Computed values

At the BEEF-vdW on rev-vdW-DF2 geometries level, an ordered monolayer of the phosphonic acid C11H25O4P (R-PO(OH)2 → RPO3H* + ½ H2, R = 11-hydroxyundecyl) on clean tantalum (110) surface (3.72 molecules per nm², 2 per cell) (remark: this kind of calculation missed its lab check; such changes were mostly too negative) shows an overlayer-induced change in work function ΔW of -2.27 eV.

According to r2SCAN+rVV10 on rev-vdW-DF2 geometries, an ordered monolayer of the thiol C10H5F17S (R-SH → RS* + ½ H2, R = 1H,1H,2H,2H-perfluorodecyl) on clean platinum (111) surface (2.5 molecules per nm², 1 per cell) (remark: this kind of calculation missed its lab check; such changes were mostly too negative) has an overlayer-induced change in work function ΔW of -0.72 eV.

At the optB88-vdW on rev-vdW-DF2 geometries level, an ordered monolayer of the thiol C6H6S (R-SH → RS* + H*, R = phenyl, H* on a surface anion) on bare rutile TiO₂(110) (3.49 molecules per nm², 2 per cell) (remark: this kind of calculation missed its lab check; sensitive to the slab's thickness; such changes were mostly too negative; protons moved, so the layer isn't quite the equation's product) shows a work function shift ΔΦ on coating (vacuum-level step, excluding band bending) of -1.06 eV.

According to r2SCAN+rVV10 on rev-vdW-DF2 geometries, an ordered monolayer of the phosphonic acid C6H7O3P (R-PO(OH)2 → RPO3H* + H*, R = phenyl, H* on a surface anion) on bare hexagonal La2O3(0001) (2.99 molecules per nm², 2 per cell) (remark: this kind of calculation missed its lab check; such changes were mostly too negative; protons moved, so the layer isn't quite the equation's product; includes a rearrangement of the surface) has a work function shift ΔΦ on coating (vacuum-level step, excluding band bending) of -0.55 eV.

According to BEEF-vdW on rev-vdW-DF2 geometries, an ordered monolayer of the alcohol C10H5F17O (R-OH → RO* + H*, R = 1H,1H,2H,2H-perfluorodecyl, H* on a surface anion) on bare m-ZrO₂(1̄11) surface (3.38 molecules per nm², 3 per cell) (remark: this kind of calculation missed its lab check; such changes were mostly too negative; protons moved, so the layer isn't quite the equation's product) has a work function shift ΔΦ on coating (vacuum-level step, excluding band bending) of 0.10 eV.

At the rev-vdW-DF2 level, an ordered monolayer of the carboxylic acid C8H8O2 (R-COOH → RCOO* + ½ H2, R = benzyl) on bare Al(111) (4.84 molecules per nm², 2 per cell) (remark: this kind of calculation missed its lab check; such changes were mostly too negative; a thicker slab binds a little more weakly) shows an overlayer-induced change in work function ΔW of -1.45 eV.

According to optB88-vdW on rev-vdW-DF2 geometries, an ordered monolayer of the carboxylic acid C13H26O2 (R-COOH → RCOO* + H*, R = dodecyl, H* on a surface anion) on pristine MgO(100) (3.25 molecules per nm², 2 per cell) (remark: this kind of calculation missed its lab check; such changes were mostly too negative) has a work function shift ΔΦ on coating (vacuum-level step, excluding band bending) of 0.78 eV.

According to r2SCAN+rVV10 on rev-vdW-DF2 geometries, an ordered monolayer of the thiol C11H24S (R-SH → RS* + H*, R = undecyl, H* on a surface anion) on pristine AlN(101̄0) (3.24 molecules per nm², 1 per cell) (remark: this kind of calculation missed its lab check; such changes were mostly too negative) has a work function shift ΔΦ on coating (vacuum-level step, excluding band bending) of -0.83 eV.

At the r2SCAN+rVV10 on rev-vdW-DF2 geometries level, an ordered monolayer of the sulfonic acid C12H26O3S (R-SO3H → RSO3* + H*, R = dodecyl, H* on a surface anion) on pristine α-Al₂O₃(11̄02) (4.11 molecules per nm², 1 per cell) (remark: this kind of calculation missed its lab check; such changes were mostly too negative) shows a work function shift ΔΦ on coating (vacuum-level step, excluding band bending) of -1.16 eV.

According to r2SCAN+rVV10 on rev-vdW-DF2 geometries, an ordered monolayer of the thiol C8H18S (R-SH → RS* + ½ H2, R = octyl) on clean palladium (111) surface (3.81 molecules per nm², 1 per cell) (remark: this kind of calculation missed its lab check; r2SCAN+rVV10's magnetism here may be an artefact; such changes were mostly too negative) has an overlayer-induced change in work function ΔW of -1.52 eV.

At the r2SCAN+rVV10 on rev-vdW-DF2 geometries level, an ordered monolayer of the aminosilane C16H21NSi (O-H* + R-SiMe2(NMe2) → O-SiMe2R* + HNMe2, R = biphenyl-4-yl) on 4H-SiC(0001) slab whose top Si atoms each carry one OH (3.05 molecules per nm², 2 per cell) (remark: this kind of calculation missed its lab check; on the hexagonally stacked one of this polytype's two terraces; such changes were mostly too negative; the uncoated slab has two close forms, which differ in work function) shows a work function shift ΔΦ on coating (vacuum-level step, excluding band bending) of -0.27 eV.

At the optB88-vdW on rev-vdW-DF2 geometries level, an ordered monolayer of the phosphonic acid C12H27O3P (R-PO(OH)2 → RPO3* + H2, R = dodecyl) on clean iridium (111) surface (3.93 molecules per nm², 1 per cell) (remark: this kind of calculation missed its lab check; such changes were mostly too negative; noisy by about 0.05 eV) shows an overlayer-induced change in work function ΔW of -1.64 eV.